Computed values

r²SCAN+rVV10 predicts that an unsupported (001) nanosheet comprising 4 cationic layers of m-HfO2 (P21/c) (uncovered surfaces) (remark: not checked against measurements) has a surface stress along the cell's 5.09 Å edge (positive if tensile) of 2.99 N/m, a surface stress perpendicular to the cell's 5.09 Å edge (positive if tensile) of 4.17 N/m and a magnitude of the shear surface stress along the cell's 5.09 Å edge of 5.77 N/m. HSE06 on r²SCAN geometries gives an O atom (bonded to 2 In and 3 Zn; to 1 In and 3 Zn without the defect; 3.14 Å from the defect) at interstitial H (charge -1; as H on metal; nearest metals Zn at 1.6 Å, Ga at 2.0 Å, Zn at 3.0 Å, Zn at 3.1 Å and In at 3.2 Å) in low-density a-InGaZnO4 model with ρ = 5.53 g·cm⁻³ (remark: such values missed their lab check; a learned potential made the glass; usually not the lowest form at this charge) a quadrupole coupling C_Q of ¹⁷O of 3.67 MHz. B3LYP-D4/C-PCM gives the aqueous cleavage of the Si-Si bond of Si(SiH3)(CH3)(OH)-SiH3 (a cluster model of silicon with carbon) by water (model with 3 extra explicit waters, reacting directly in pure water without forming an adduct) (remark: this method missed its lab check) a Gibbs energy rise at 25 °C (between the two points that set ωB97M-V's barrier) of 120.1 kJ/mol. r2SCAN meta-GGA gives an O atom (bonded to 3 In; 3.39 Å from the defect) at an O vacancy (charge 0; the missing O was bonded to 3 In; nearest metals In at 1.7 Å, In at 2.0 Å, In at 2.6 Å, In at 3.8 Å and In at 3.8 Å) in amorphous In2O3 (remark: not checked against measurements; a learned potential made the glass; it may ionize in a larger cell; with the core hole its sign may differ) an initial-state O 1s binding-energy shift (relative to its element's mean in the defect-free film) of -0.21 eV and an initial-state O 1s binding-energy shift (relative to the same atom without the defect) of -0.15 eV.